tetragonal HfTa3Se2 (P4mm, No. 99) by r2SCAN+rVV10 -> atomic volume 19.4 Å3/atom